DFT results

When ScHf4N4 (space group I4/m) is calculated with DFT-PBEsol, the elastic stiffness constant C33 is 506.6 GPa, the elastic stiffness constant C44 is 127.2 GPa, the isotropic Poisson ratio (VRH) is 0.238, the polycrystalline longitudinal elastic wave velocity vl is 5.895 km s⁻¹, the vt (polycrystal) is 3.458 km s⁻¹ and the θD from elastic constants is 489.6 K. When BaMgAgGe2 (space group I-4m2) is calculated with DFT-PBEsol, the elastic stiffness constant C33 is 93.67 GPa, the elastic stiffness constant C44 is 50.04 GPa, the isotropic Poisson ratio (VRH) is 0.222, the polycrystalline longitudinal elastic wave velocity vl is 4.263 km s⁻¹, the vt (polycrystal) is 2.548 km s⁻¹ and the θD from elastic constants is 295.8 K. We ran DFT-PBEsol on AuK5I4 (space group I4/mmm) and found that its elastic stiffness constant C33 is 29.76 GPa, its elastic stiffness constant C44 is 3.24 GPa, its isotropic Poisson ratio (VRH) is 0.289, its polycrystalline longitudinal elastic wave velocity vl is 2.375 km s⁻¹, its vt (polycrystal) is 1.293 km s⁻¹ and its θD from elastic constants is 123.7 K. When Zn5SSe4 (space group I-4) is calculated with DFT-PBEsol, the elastic stiffness constant C33 is 92.53 GPa, the elastic stiffness constant C44 is 41.05 GPa, the isotropic Poisson ratio (VRH) is 0.308, the polycrystalline longitudinal elastic wave velocity vl is 4.563 km s⁻¹, the vt (polycrystal) is 2.402 km s⁻¹ and the θD from elastic constants is 286.5 K. When Ti3Sc5N8 (space group R-3m) is calculated with HISS, the elastic stiffness constant C33 is 551.9 GPa, the elastic stiffness constant C44 is 204.7 GPa and the isotropic Poisson ratio (VRH) is 0.188. When Ru3Ti2Y (space group P4/mmm) is calculated with DFT-PBEsol, the elastic stiffness constant C33 is 315.2 GPa, the elastic stiffness constant C44 is 60.56 GPa, the isotropic Poisson ratio (VRH) is 0.316, the polycrystalline longitudinal elastic wave velocity vl is 5.787 km s⁻¹, the vt (polycrystal) is 3.004 km s⁻¹ and the θD from elastic constants is 400.3 K. We ran DFT-PBEsol on BaSrBiCl (space group Cm) and found that its elastic stiffness constant C33 is 20.47 GPa, its elastic stiffness constant C44 is 14.69 GPa, its isotropic Poisson ratio (VRH) is 0.307, its polycrystalline longitudinal elastic wave velocity vl is 2.548 km s⁻¹, its vt (polycrystal) is 1.345 km s⁻¹ and its θD from elastic constants is 134.9 K. When Ag2BeCl4 (space group I-42m) is calculated with GFN1-xTB (tight binding), the elastic stiffness constant C33 is 32.38 GPa, the elastic stiffness constant C44 is 5.83 GPa, the largest normal-mode wavenumber at the simulation cell's Brillouin-zone center is 529.6 1/cm, the isotropic Poisson ratio (VRH) is 0.422, the polycrystalline longitudinal elastic wave velocity vl is 3.155 km s⁻¹ and the vt (polycrystal) is 1.158 km s⁻¹.